Calculated properties

## Hg5 S1 Te4 (I-4, #82), face: (1 3 6)
r²SCAN+rVV10 results
{136} Wulff area fraction: 0.0 %